Calculated properties

Cs3Na2Ti8O18 (No. 12) | r2SCAN | bulk elastic modulus 59 GPa
Ta9Sn2C6 (No. 8), no spin | r2SCAN | bulk elastic modulus 207 GPa
HfZr3C3 (Pm-3m) | r2SCAN | bulk elastic modulus 203 GPa
CsScTe2 (No. 140) | r2SCAN+rVV10 | bulk elastic modulus 19 GPa
Bi4Cu8O4S7 (No. 119) | r2SCAN+rVV10 | bulk elastic modulus 97 GPa
NaSr4GdAg6(AsO4)6 (No. 1) | r2SCAN | bulk elastic modulus 62 GPa
Y5ZrAl3Si6 (Imm2) | r2SCAN | bulk elastic modulus 99 GPa
Na6Mg7Pt16 (No. 225) | r2SCAN | bulk elastic modulus 83 GPa
niobium germanium carbide MAX phase (No. 194) | r2SCAN+rVV10 | bulk elastic modulus 211 GPa
Sc2Hf4Pd16Si7 (P4/mmm) | LDA | bulk elastic modulus 203 GPa
Gd16Ga8O35 (P1) | r2SCAN | bulk elastic modulus 127 GPa
Sc3ZrP4 (Pm-3m) | r2SCAN | bulk elastic modulus 114 GPa
LaCoGa (No. 12) | r2SCAN | bulk elastic modulus 61 GPa
Y3BiS6 (No. 206) | r2SCAN | bulk elastic modulus 66 GPa
Hf13Ta2WC9N7 (No. 123) | r2SCAN | bulk elastic modulus 271 GPa
MgSc4Al6O16 (No. 5) | r2SCAN | bulk elastic modulus 177 GPa
BaNi7Co2O18 (No. 12) | r2SCAN+U+rVV10 | bulk elastic modulus 66 GPa
LaBi22MoAs8Se24 (No. 1) | r2SCAN+rVV10 | bulk elastic modulus 33 GPa
SbO2F (No. 15) | r2SCAN+rVV10 | bulk elastic modulus 77 GPa
CsAcS2 (P63/mmc) | r2SCAN | bulk elastic modulus 36 GPa
Li2GeSe3 (No. 36) | r2SCAN | bulk elastic modulus 28 GPa
Mn15TcN16 (Im-3m) | r2SCAN | bulk elastic modulus 216 GPa
Ba4LaO5 (No. 79) | r2SCAN | bulk elastic modulus 75 GPa
RhZr2Te6 (No. 166) | r2SCAN | bulk elastic modulus 23 GPa
NdAgCl4 (No. 125) | r2SCAN+rVV10 | bulk elastic modulus 50 GPa
MgPt3 (No. 139) | r2SCAN+rVV10 | bulk elastic modulus 212 GPa
TaW2Co2NiB3 (No. 62) | r2SCAN | bulk elastic modulus 333 GPa
TiNbGaGe3 (C2) | r2SCAN | bulk elastic modulus 136 GPa
Ti3BO (Pnma) | r2SCAN | bulk elastic modulus 200 GPa
TlHfO(AsO4) (No. 14) | r2SCAN | bulk elastic modulus 66 GPa
GdPd15PSe31 (P1) | r2SCAN+rVV10 | bulk elastic modulus 43 GPa
GeV2O5 (No. 63) | r2SCAN | bulk elastic modulus 201 GPa